DFT results

amorphous Al50Mg29Si21 oxide by DFT (r2SCAN) (remark: a learned potential made the glass) → zero-frequency dielectric constant 8.208
amorphous Nb67La33 oxide by r2SCAN+rVV10 (remark: a learned potential made the glass; this method failed its lab check; its conductivities tend to be low) → kAF (T = 100 K) 0.382 W/mK, kAF (T = 150 K) 0.511 W/mK, kAF (T = 200 K) 0.601 W/mK, kAF (T = 250 K) 0.667 W/mK, kAF (T = 400 K) 0.774 W/mK, kAF (T = 500 K) 0.809 W/mK